Task: estimate the r²SCAN+rVV10 result for tetragonal BaAc5Sb2Te3S [P4/mmm, tetragonal].
Answer: net moment 0.00 μB/atom